Within r²SCAN+rVV10//rev-vdW-DF2, the dissociation of adsorbed MoO2I2 into adsorbed MoO2I and I on Si-precovered Mo(110) (10.7 Si atoms per nm²) (1.12 nm² cell) (remark: the same calculation in rev-vdW-DF2 missed its lab check on clean surfaces' barriers; no saddle, and the path may rise further; a reactant or product has no intact minimum) is found to have a maximum energy along the proposed reaction path, relative to the gas-phase reactant of -3.91 eV. the reaction MoCl4* → MoCl3* + Cl* on Si-terminated tetragonal MoSi2(112) precovered with 8.1 Cl per nm² (1.24 nm² cell) was studied in rev-vdW-DF2 (remark: this method missed its lab check on clean surfaces' barriers; the layer has a lower arrangement that the search missed; the surface itself rearranges; may include a further rebuilding of the surface; no saddle, and the path may rise further), where its maximum energy along the proposed reaction path, relative to the gas-phase reactant equals 1.27 eV. NbF5* scission to NbF4* + F* on Si-terminated NbSi2 (10-12) precovered by 13.7 F nm⁻² (1.53 nm² cell) was studied in RPBE//rev-vdW-DF2 (remark: the surface itself rearranges; the layer rearranges into a higher form than its reference, and a lower one may exist; may include a further rebuilding of the surface; no saddle, and the path may rise further), where its maximum energy along the proposed reaction path, relative to the gas-phase reactant equals 4.59 eV. Within optB88-vdW//rev-vdW-DF2, the reaction AlH(CH3)2* → Al(CH3)2* + H* on Al/Co-terminated CoAl(110) precovered with 17.6 Co per nm² (0.91 nm² cell) (remark: the same calculation in rev-vdW-DF2 missed its lab check on clean surfaces' barriers; no saddle, as the path falls straight to the products; a reactant or product has no intact minimum; further bonds break past the saddle) is found to have a maximum energy along the proposed reaction path, relative to the gas-phase reactant of -1.49 eV. Within r²SCAN+rVV10//rev-vdW-DF2, loss of CH3CH(CH2)CH3 from adsorbed Al(CH3CH(CH2)CH3)I2, giving AlI2* + CH3CH(CH2)CH3* on Al-terminated D023-ZrAl3(110) (remark: the same calculation in rev-vdW-DF2 missed its lab check; no saddle, as the path falls straight to the products; a reactant or product has no intact minimum) is found to have a maximum energy along the proposed reaction path, relative to the gas-phase reactant of -2.17 eV. Within optB88-vdW//rev-vdW-DF2, Si3H8* → SiH3SiH2SiH2* + H* on W-precovered, Si-terminated tetragonal WSi2(112) (18.5 W/nm²) (1.24 nm² cell) (remark: the same calculation in rev-vdW-DF2 missed its lab check on clean surfaces' barriers; the layer is metastable; no saddle, as the path falls straight to the products; a reactant or product has no intact minimum; further bonds break past the saddle) is found to have a maximum energy along the proposed reaction path, relative to the gas-phase reactant of -6.51 eV. Within optB88-vdW//rev-vdW-DF2, the reaction O3* → O2* + O* on Ru(10-15) precovered with 0.6 cymene per nm² (1.69 nm² cell, cymene: p-cymene) (remark: the same calculation in rev-vdW-DF2 missed its lab check on clean surfaces' barriers; the search may have missed a lower arrangement of the layer; no saddle, as the path falls straight to the products; a reactant or product has no intact minimum) is found to have a maximum energy along the proposed reaction path, relative to the gas-phase reactant of -4.07 eV. SiH2Cl2(ads) → SiHCl2(ads) + H(ads) over O-precovered (12.3 per nm²) Ru/Si-terminated RuSi(110) of the CsCl type (0.97 nm² cell) was studied in rev-vdW-DF2 (remark: this method missed its lab check on clean surfaces' barriers; the layer has a lower arrangement that the search missed; the surface itself rearranges; the search may have missed a lower arrangement of the layer; may include a further rebuilding of the surface; any barrier to entering the layer is left out; no saddle, and the path may rise further), where its maximum energy along the proposed reaction path, relative to the gas-phase reactant equals 0.06 eV. Within rev-vdW-DF2, the step BH3* → BH2* + H* on hfac-precovered Ir(211) (1.6 hfac/nm²) (1.82 nm² cell, hfac: hexafluoroacetylacetonate) (remark: this method missed its lab check on clean surfaces' barriers; no saddle, as the path falls straight to the products; a reactant or product has no intact minimum; further bonds break past the saddle) is found to have a maximum energy along the proposed reaction path, relative to the gas-phase reactant of -2.77 eV. the dissociation of adsorbed SiH2I2 into adsorbed SiH2I and I on the Si-terminated C54-TiSi2(111) surface precovered with 4.4 CH3CH(CH3)O/nm² (1.36 nm² cell) was studied in optB88-vdW//rev-vdW-DF2 (remark: the same calculation in rev-vdW-DF2 missed its lab check on clean surfaces' barriers; the layer has a lower arrangement that the search missed; the surface itself rearranges; counts from the reactant's rearranged layer; the top may be too high, as its layer is in a higher form than the reactant's; the search may have missed a lower arrangement of the layer; getting through the layer probably has a higher barrier; no saddle, and the path may rise further), where its maximum energy along the proposed reaction path, relative to the gas-phase reactant equals 0.69 eV. Within RPBE//rev-vdW-DF2, the reaction Al(CH3CH(CH2)CH3)3* → Al(CH3CH(CH2)CH3)2* + CH3CH(CH2)CH3* on Al-terminated θ-CuAl2(001) precovered with 1.1 iPr-amd per nm² (1.83 nm² cell, iPr-amd: N,N'-diisopropylacetamidinate) (remark: the layer rearranges into a higher form than its reference, and a lower one may exist; the barrier may be far too high, as the top wasn't joined to the reactant; any barrier to entering the layer is left out; no saddle, as the path falls straight to the products) is found to have a maximum energy along the proposed reaction path, relative to the gas-phase reactant of 2.92 eV. the reaction Rh(C2H4)2(acac)* → Rh(C2H4)(acac)* + C2H4* on Rh(111) precovered with 5.1 C2H5 per nm² (1.57 nm² cell, acac: acetylacetonate) was studied in RPBE//rev-vdW-DF2 (remark: the barrier may be too high, as the path starts above the reactants' lowest state; no saddle, and the path may rise further), where its maximum energy along the proposed reaction path, relative to the gas-phase reactant equals 3.00 eV. the splitting of Co(CH2CHCH2)(CO)3* into Co(CH2CHCH2)(CO)2* and CO* on the silicon-terminated (111) face of CoSi2 already carrying 8.1 adsorbed chlorine atoms per square nanometer (1.49 nm² cell) was studied in RPBE//rev-vdW-DF2 (remark: the layer rearranges into a higher form than its reference, and a lower one may exist; the barrier may be far too high, as the top wasn't joined to the reactant; any barrier to entering the layer is left out; no saddle, as the path falls straight to the products), where its maximum energy along the proposed reaction path, relative to the gas-phase reactant equals 1.24 eV.